First-principles data

Compound  System  Theory  Remark  Band centre of the minority-spin Ta d states in the conduction band above the VBM [eV]  Lower edge of the minority-spin Ta d resonance in the conduction band relative to the valence band maximum [eV]  top of the minority-spin Ta d level in the conduction band above the valence band edge [eV]  Degree of filling of the minority-spin tantalum d impurity level lying in the conduction band [%]  Ta projection of the minority-spin Ta d-like band in the CB [%]
Ta-doped β-Ga2O3 (C2/m, 8.33% of Ga sites substituted, 3.2×10²¹ cm⁻³)  dopants: neutral and periodic, site neighbors: 6 O, lattice: undoped r2SCAN, site symmetry: m, SOC: off  TASK on r2SCAN geometries  not checked against measurements; dopant states pin the Fermi level, so the carrier count is an estimate  7.36  6.91  8.06  0.0  58
cubic SrTiO3 (Pm-3m) with Ta on 12.5% of the Ti sites (2.1×10²¹ cm⁻³)  periodic array of neutral dopants, at the undoped r2SCAN lattice, no spin-orbit coupling  TASK on r2SCAN geometries  not checked against measurements; forms that distort the whole host were lower  5.90  5.57  6.29  0.0  60